crystal, symmetry, case, theory, result
antiperovskite Fe3RhN(111) surface, -, "N-terminated, with Fe3Rh beneath and, on the other side, Fe3Rh-terminated, with N beneath", r²SCAN, surface energy averaged over both terminations 2.11 J/m^2; azimuthally averaged mean surface stress (tensile > 0) 2.5 N/m
rhombohedral Bi2TeSe2, "R-3m, No. 166", -, HSE, calculated monolayer bandgap Eg 1.68 eV
tetragonal barium gold fluoride (BaAu2F12), "P-4m2, No. 115", -, HSE, calculated monolayer bandgap Eg 4.40 eV
L21 AgAuZn2(110) surface, -, "AgAuZn2-terminated, with AgAuZn2 beneath", r²SCAN, isotropic surface stress f (tensile positive) 2.6 N/m
alpha-Al2O3, -, zinc–vacancy defect pair (ZnAl–VO), HSE, binding energy of the complex (energy released on pairing) for Zn_{Al}^{0} + V_{O}^{2+} -> (Zn_{Al}-V_{O})^{2+} 0.80 eV; binding energy of the complex (energy released on pairing) for Zn_{Al}^{1-} + V_{O}^{2+} -> (Zn_{Al}-V_{O})^{1+} 1.57 eV; binding energy of the complex (energy released on pairing) for Zn_{Al}^{1-} + V_{O}^{1+} -> (Zn_{Al}-V_{O})^{0} 1.24 eV; binding energy of the complex (energy released on pairing) for Zn_{Al}^{1-} + V_{O}^{0} -> (Zn_{Al}-V_{O})^{1-} 1.32 eV
monoclinic strontium rhodium fluoride (Sr2RhF8), "C2/m, No. 12", "(110)-oriented surface, F-terminated, with Sr beneath, from the bulk band edges", HSE, VBM depth below vacuum 7.89 eV
trigonal Cr3TeBr7, "P3m1, No. 156", -, HSE, calculated monolayer bandgap Eg 2.49 eV
monoclinic Ca3MgSi2O8(100) surface, "P2_1/c, No. 14", "terminated by O (out of CaO2), with CaO (out of CaO2) and Si beneath, from the bulk band edges", r²SCAN, E_vac − E_CBM 1.77 eV